First-principles data

According to HISS, V_In near the interface of Al2O3 with cation-terminated In0.5Ga0.5As(001) (6.4 Å into the In0.5Ga0.5As from interface 2, the lower cation-terminated (001) face of In0.5Ga0.5As against Al2O3, at a site bonded to 4 As) (remark: one site in one model; a metastable level in HSE06; the defect moves or rebonds away from this site; the same calculation in HSE06 missed its lab check) has a defect transition level (+3/+2) above EV of In0.5Ga0.5As of 0.80 eV and a defect transition level (0/-1) above EV of In0.5Ga0.5As of 0.40 eV.

According to TASK, an H interstitial near the interface of pseudomorphic In0.5Ga0.5As with InP(001) (8.9 Å into the In0.5Ga0.5As from interface 1, bonded to 1 As at charge +1, bonded to 1 Ga at charge -1) (remark: one site in one model; one charge is only metastable; the same calculation in HSE06 missed its lab check) has a defect transition level (+1/0) above EV of In0.5Ga0.5As of 1.06 eV.

At the DFT-HSE06 level, an As vacancy near the interface of pseudomorphic In0.5Al0.5As on In0.5Ga0.5As(001) (0.7 Å into the In0.5Ga0.5As from interface 1, at a site bonded to 1 Al + 1 Ga + 2 In) (remark: one site in one model; one charge is only metastable; this method missed its lab check) shows a defect transition level (-1/-2) above EV of In0.5Ga0.5As of 1.18 eV, an E_CBM(In0.5Ga0.5As) − ε(-1/-2) of -0.67 eV, a defect transition level (-1/-2) above EV of In0.5Al0.5As of 1.4 eV and an E_CBM(In0.5Al0.5As) − ε(-1/-2) of -0.07 eV.